Computed values

Within r2SCAN+rVV10 and HSE06, CsEuAsS3 (P2_1/c, #14) is found to have a wavenumber of the highest-lying longitudinal polar phonon of 383 cm-1.
LaSc3S6 (P2_1/m, #11) was studied in r2SCAN, where its electron Fröhlich coupling constant equals 1.29, its electron-polaron binding energy E_b equals 57 meV, its electron polaron mass equals 1.0 m_0, its Fröhlich electron-phonon coupling parameter for holes equals 1.13, its stabilisation energy of the hole polaron equals 50 meV and its m* (hole polaron) equals 0.73 m_0.
Sc2SeS2 (Immm) (at 600 K) was studied in r2SCAN, where its frequency ω at which the normalized cumulative κ_L reaches 50% equals 69 cm-1 and its frequency ω at which the normalized cumulative κ_L reaches 90% equals 184 cm-1.
Electrons in orthorhombic CaHfO3 (Pnma) was studied in HSE06 + SOC, where its Seebeck coefficient α for a doping density of 1e+18/cm³ at 900 K equals -697 uV/K, its Seebeck coefficient α for a doping density of 1e+19/cm³ at 900 K equals -500 uV/K, its Seebeck coefficient α for a doping density of 1e+20/cm³ at 900 K equals -309 uV/K and its Seebeck coefficient α for a doping density of 1e+21/cm³ at 900 K equals -153 uV/K.
Within r2SCAN+U, Co2GeO3 (P-1, #2) is found to have a mass-specific isochoric heat capacity at 298 K of 0.511 J/g·K.
PtInF6 (P-1, #2) was studied in r2SCAN, where its √⟨u_a²⟩ of F at 298 K equals 0.125 Å, its r.m.s. amplitude of vibration of fluorine parallel to the b axis at 298 K equals 0.133 Å and its root mean square atomic displacement (F, ∥ c, 298 K) equals 0.145 Å.
LaBi3Ti3O12 (Pc, #7) was studied in r2SCAN, where its elastic constant C11 equals 132 GPa, its elastic constant C12 equals 67.8 GPa, its elastic constant C13 equals 53.9 GPa, its elastic constant C22 equals 214 GPa, its elastic constant C23 equals 25.7 GPa and its elastic constant C33 equals 189 GPa.
Ag2HfF7 (C2/c, #15) was studied in HSE06, where its high-frequency dielectric constant ε_∞ equals 5.41, its n equals 2.33, its optical birefringence equals 1.553, its sub-gap reflectivity R equals 0.159 and its electronic polarisability equals 16.9 Å³ per formula unit.
Within r2SCAN, Ca10(PO4)6S (P-3, #147) (at 300 K) is found to have a cubic force at classical thermal amplitudes (% of harmonic) of 13, a Γ_4ph as a percentage of Γ_total for heat-carrying phonons of 25 and a percentage contribution of tunneling to thermal conductivity of 49.
CaZn7O8 (P3m1) was studied in r2SCAN, where its hull distance equals 39 meV atom⁻¹, its atomisation energy per atom equals 3.99 eV/atom and its D_calc equals 5.24 g/cm^3.
Ba4Mn3O7(BO3) (Amm2, #38) (at 300 K) was studied in r2SCAN+U, where its median velocity of phonons carrying heat along the worst-conducting direction equals 1.9 km/s and its median lifetime of heat-carrying phonons along the direction of lowest thermal conductivity equals 3.0 ps.
Within r2SCAN, calcium ruthenium trioxide (P6_322, #182) (remark: has imaginary modes) is found to have a most negative vibrational frequency of the lattice of -214 cm-1.
FeSc2VO6 (P1, #1) was studied in r2SCAN+U, where its rms atomic displacement of iron per Cartesian direction at 298 K equals 0.075 Å, its rms atomic displacement of scandium per Cartesian direction at 298 K equals 0.070 Å, its rms atomic displacement of vanadium per Cartesian direction at 298 K equals 0.064 Å and its rms atomic displacement of oxygen per Cartesian direction at 298 K equals 0.076 Å.
Within r2SCAN, RbO3 (P21/c) is found to have a mean Rb on-site force constant of 36 N/m and a mean O on-site force constant of 260 N/m.
Within r2SCAN+U, MgMnP4O12 (C2/c, #15) (at 600 K) is found to have a κ_L along a of 1.1 W/m·K, a phonon thermal conductivity along b of 1.4 W/m·K and a lattice part of the thermal conductivity along c of 1.2 W/m·K.
Ba5Os3O15Cl (P63cm) was studied in r2SCAN and HSE06, where its wavenumber of the highest-lying longitudinal polar phonon equals 946 cm-1.